formula; space group; method; result
Ti2GaAl; Fm-3m; DFT-r2SCAN; energy of formation -0.31 eV per atom
Ti2InN MAX phase; -; DFT-r2SCAN; "shear modulus 95 GPa; Young's modulus 235 GPa"